formula	space group	system	functional	remark	result
HfTiRhAg₃	P4mm, No. 99	-	DFT (PBEsol)	doubtful: two programs disagree under PBEsol	index of refraction n for 589 nm light 3.342; index of refraction n for 193 nm light 1.242
Ti₂NbMn₃	P4/mmm, No. 123	-	DFT (PBEsol)	doubtful: two programs disagree under PBEsol	index of refraction n for 589 nm light 4.739; k at 589 nm 4.158
CaHgGe	Pnma, No. 62	-	r2SCAN meta-GGA	doubtful	index of refraction n for 589 nm light 4.261; k at 589 nm 3.691
V3B2	P4/mbm	+1.6% biaxial strain in the (001) plane	r2SCAN meta-GGA	-	index of refraction n for 589 nm light 3.629; index of refraction n for 193 nm light 1.667